{"compound": "homogeneous gas reaction in which WH₃F₃ and SiH₄ swap ligands to yield WH₄F₂ and SiH₃F", "method": "transition-state theory with Eckart tunneling on CCSD(T)//ωB97X-D3(BJ)", "remark": "not checked against measurements; its basis overbinds saddles with such heavy atoms, so the barrier is probably too low", "log₁₀ of the rate coefficient in cm³ molecule⁻¹ s⁻¹ at 100 °C in the high-pressure limit": -19.2, "log₁₀ of the rate coefficient in cm³ molecule⁻¹ s⁻¹ at 200 °C in the high-pressure limit": -18.0, "log₁₀ of the rate coefficient in cm³ molecule⁻¹ s⁻¹ at 300 °C in the high-pressure limit": -17.2, "log₁₀ of the rate coefficient in cm³ molecule⁻¹ s⁻¹ at 400 °C in the high-pressure limit": -16.6}
{"compound": "gas-phase ligand exchange Cp2MoH2 + SiCl₄ → Cp2Mo(H)Cl + SiHCl₃", "method": "transition-state theory with Eckart tunneling on PBE0-D3(BJ)//ωB97X-D3(BJ)", "remark": "not checked against measurements", "log₁₀ of the rate coefficient in cm³ molecule⁻¹ s⁻¹ at 100 °C in the high-pressure limit": -33.2, "log₁₀ of the rate coefficient in cm³ molecule⁻¹ s⁻¹ at 200 °C in the high-pressure limit": -29.4, "log₁₀ of the rate coefficient in cm³ molecule⁻¹ s⁻¹ at 300 °C in the high-pressure limit": -26.9, "log₁₀ of the rate coefficient in cm³ molecule⁻¹ s⁻¹ at 400 °C in the high-pressure limit": -25.1}